With r2SCAN+rVV10, we obtain for Sn2GeTe3 [Pm] an effective mass of electrons at an angle of 2° to the crystallographic c axis of 0.14 m_e, an electron effective mass along [010] of 0.21 m_e and a conduction-band effective mass 2° off the bc-plane normal of 0.34 m_e.

With r²SCAN, we obtain for orthorhombic RuSc$_{2}$Y [#71] an electron occupation of the 4d subshell per yttrium atom of 2.1, a centroid of the occupied Y 4d PDOS (E$_{F}$ = 0) of -1.59 eV, an electron occupation of the 3d subshell per scandium atom of 1.8, a centroid of the occupied Sc 3d PDOS (E$_{F}$ = 0) of -1.30 eV, an electron occupation of the 4d subshell per ruthenium atom of 7.6 and a centroid of the occupied Ru 4d PDOS (E$_{F}$ = 0) of -2.03 eV.

With r²SCAN, we obtain for triclinic V$_{3}$CrS$_{6}$ [#2] a largest sphere-integrated spin magnetic moment of 2.65 μB.

With r²SCAN, we obtain for tetragonal Al$_{4}$Ir$_{5}$Sc [#123] a free-carrier plasma energy without interband screening of 5.09 eV, a smallest principal Drude plasma energy ħω_p of 4.48 eV, a solar-weighted absorptance of an optically thick sample of 45 %, a visible light transmission (VLT) through a 10 nm film of 35 % and a mean imaginary part of the interband dielectric function from 800 to 2500 nm of 27.